## sigma-Ni2P2O7 (P21/c)
DFT (PBE) results
remark: not the ground state
net magnetic moment μ: 0.36 μB per atom

## TaW5 (P2/m, no. 10)
PW91 results
enthalpy of formation: -0.06 eV per atom

## WRe7 (P2/m, no. 10), with the lattice vectors of WMo7
DFT (PBEsol) results
average nearest-neighbor distance ⟨dNN⟩: 2.645 Å
Re-site bond length averaged over the 8 nearest neighbours: 2.725 Å

## NaCrVO4 (Pnma)
PBE+U results
maximum local spin moment: 2.960 μB

## BaZrTe3 (P63/mmc, no. 194)
DFT (PBEsol) results
average DOS within approximately ±0.2 eV of the Fermi level: 0.410 states/eV per atom

## BiSbI6, sheet
DFT-LDA results
ionisation energy: 6.33 eV

## Co2PBr (R3m, no. 160)
SevenNet-l3i5 (machine-learned potential) results
remark: without LO-TO splitting
top zone-centre optical mode: 573 cm-1

## Sc5AlN6 (Cm, no. 8)
DFT (PBEsol) results
CBM effective mass: 0.41 m_e

## BaCaRe2H18 (P-3m1), +3.6% uniaxial strain along [0001], other dimensions held
DFT (PBE) results
calculated minimum direct band gap: 3.611 eV

## LiNbS3 (C2/m, no. 12)
DFT (PBE) results
remark: doubtful: it includes the strain energy of another functional's geometry
enthalpy of formation: -0.97 eV per atom

## R8 Ge (R-3, no. 148)
DFT-LDA results
average DOS within approximately ±0.2 eV of the Fermi level: 0.137 states/eV per atom

## InGaAlSb3 (P63mc, no. 186)
PET-OMat-S (machine-learned potential) results
V/N: 32.3 A^3/atom